{"compound": "IrAl", "space_group": "Pm-3m", "system": "Cu atom occupying an Ir lattice site", "method": "DFT (r2SCAN)", "relaxation volume (216-site supercell) [Å³]": -1.4, "distance from the defect atom to the nearest Al atom [Å]": 2.55, "Bader charge of the Cu defect atom [e]": -0.73}
{"compound": "(0001) surface of β-Si3N4 bearing 6.0 NH2 and 6.0 NH per square nanometer", "system": "band of the N-H stretch of hydrogen-bonded NH bonded to two Si (the lower in wavenumber of 2 such; one mode per cell) at the reacting site after the step N-H* + SiMe3Cl → N-SiMe2Cl* + CH4, 1.5 nm² cell", "method": "rev-vdW-DF2", "remark": "not checked against measurements; the product may have lower forms", "infrared intensity (per cell, field normal to the surface) [km/mol]": 89}
{"compound": "InGaZnO4", "space_group": "P2/m", "system": "interstitial F, Ga and Zn ordered in rows, charge 0, spin 1/2, about Cs symmetry, nucleus: Ga with 5 O at 1.94 to 2.11 Å and 1 F at 2.03 Å, 4.26 Å from the atom with the most spin", "method": "DD-PBE0 on HSE06 geometries", "quadrupole coupling eQVzz/h of ⁶⁹Ga [MHz]": 6.19, "net spin on the atom (in its Voronoi cell) [electrons]": 0.000}
{"compound": "Al2Sc", "space_group": "Fd-3m", "system": "Sc self-interstitial, having pushed one Al off its site", "method": "LAK + defect scattering theory", "remark": "not checked against measurements; less reliable, as a host atom has left its site", "residual resistivity in the dilute limit [μΩ cm per at.%]": 46.2}
{"compound": "aqueous conversion of [In(H2PO4)2(H2O)4]⁺ (octahedral, singlet, ligand bound by 2 phosphoryl O, protonated at phosphoryl O ×4) to [In(H2PO4)2(H2O)5]⁺ (capped trigonal prismatic, singlet, ligand bound by 2 phosphoryl O, protonated at phosphoryl O ×4)", "system": "balanced by liquid water; ligand, in any protonation state: phosphate", "method": "ωB97M-V/SMD//B3LYP-D4 with 12 explicit outer waters and a learned potential's vibrations", "remark": "not checked against measurements; unsure by about 10 kJ/mol", "standard Gibbs energy change at 25 °C [kJ/mol]": 21.0}
{"compound": "gas-phase ion-pair formation e⁻ + CHF2CF2CH2F → CH2FCF2⁻ (as loosely held pieces) + CHF2⁺ + e⁻", "system": "parent molecule: 1,1,2,2,3-pentafluoropropane", "method": "B2GP-PLYP-D3(BJ)//ωB97X-D3(BJ)", "remark": "not checked against measurements", "thermochemical threshold energy at 0 K [eV]": 10.33}
{"compound": "W adatom on freestanding monolayer 2H-WSe2 under 2% biaxial tensile strain", "method": "r²SCAN+rVV10", "remark": "the same atoms are lower as another defect; not checked against measurements", "formation energy when neutral (from bcc W) [eV]": 5.93, "formation energy when neutral (W-rich) [eV]": 5.93, "formation energy when neutral (Se-rich) [eV]": 7.52}
{"compound": "clean RuAl(110)", "system": "C atom (bonded to 3 H and C; one of 4 alike) of intact adsorbed SiH3(NiPr2), coverage 1.00 per nm²", "method": "r²SCAN+rVV10", "remark": "at best metastable, as a reacted form is lower", "bond length C-H [Å]": 1.09, "bond length C-C [Å]": 1.53, "height above the adsorbate-free surface's top heavy atom [Å]": 4.0}
{"compound": "splitting of a free Al(GeH3)Cl2 molecule into neutral Al(GeH3)Cl and Cl fragments", "method": "PBE0-D3(BJ)//ωB97X-D3(BJ)", "remark": "not checked against measurements", "bond dissociation energy at 0 K [eV]": 4.85}
{"compound": "monoclinic HfO2", "space_group": "P21/c", "system": "Ru on Hf's site, net spin 1 μB at charge -1 and 0 μB at charge -2", "method": "DD-r²SCAN + one-dimensional multiphonon theory with HSE06 coupling", "remark": "depends on where the coupling is taken; such values missed their lab check badly, and real capture can be far faster", "direct multiphonon capture cross-section at 300 K (electron capture at charge -1) [cm²]": 1.9e-24}
{"compound": "wurtzite Ga0.75Sc0.25N with 16.7% B on the cation sublattice", "system": "stress-free, one quasi-random Ga28Sc12B8N48 cell", "method": "hybrid DFT (HSE06)", "remark": "this method missed its lab check", "theoretical band gap (counting any defect levels) [eV]": 3.38}
{"compound": "O–Pb pair (neutral atoms, isolated)", "system": "lowest electronic state found, spin-unrestricted", "method": "scalar-relativistic r²SCAN", "expectation value of S² (1.8 Å apart)": 0.00}
{"compound": "bimolecular gas-phase abstraction step H + NbF5 → NbF4 + HF", "method": "transition-state theory with Eckart tunneling on ωB97M-V//ωB97X-D3(BJ)", "remark": "not checked against measurements", "log10 of the rate constant in cm³ molecule⁻¹ s⁻¹ (100 °C, high-pressure limit)": -19.3, "log10 of the rate constant in cm³ molecule⁻¹ s⁻¹ (200 °C, high-pressure limit)": -17.5, "log10 of the rate constant in cm³ molecule⁻¹ s⁻¹ (300 °C, high-pressure limit)": -16.2, "log10 of the rate constant in cm³ molecule⁻¹ s⁻¹ (400 °C, high-pressure limit)": -15.4}
{"compound": "Sc/V co-substituted Pca2₁ ZrO2 (Sc on 9.38% of cation sites, V on 9.38% of cation sites)", "system": "stress-free, one quasi-random Zr26Sc3V3O64 cell", "method": "r²SCAN+rVV10", "remark": "not checked against measurements", "Hill bulk modulus [GPa]": 176, "Hill shear modulus [GPa]": 67}
{"compound": "Sb at the Σ5 (210)[001] symmetric tilt grain boundary in fcc Cu", "system": "one solute atom per 0.86 nm²", "method": "DFT (PBEsol)", "remark": "the same calculation in r2SCAN missed its lab check", "segregation energy from a substitutional site in bulk Cu (negative if bound) (most stable site) [eV]": -0.92}
{"compound": "an N dangling bond (backed by two Si and one Ga) near the interface of Si3N4 on the polar faces of Al0.25Ga0.75N", "system": "1.1 Å into the amorphous Si3N4 from interface 1, the metal face, (0001), of Al0.25Ga0.75N against Si3N4, total charge 0, reaction: N• + H2 → N-H + H", "method": "LC-ωPBE", "remark": "one path at one site in one model; the released atom ends up bonded, not free; not checked against measurements", "energy of the initial state relative to the neutral dangling bond alone and H2 in the gas [eV]": 1.87, "energy of the transition state relative to the neutral dangling bond alone and H2 in the gas [eV]": 2.03, "energy of the final state relative to the neutral dangling bond alone and H2 in the gas [eV]": -0.04, "reaction energy from separated reactants to separated products [eV]": 0.13}